DFT results

Formula  Symmetry  Functional  Remark  E_mix (ref. CrTi₂NbN₄ and CrTi₂TaN₄, both P2/m) [meV/atom]
ordered CrTi₂Ta₀.₅Nb₀.₅N₄  C2/m, #12  r²SCAN-L  doubtful: it includes the strain energy of another functional's geometry  -0.874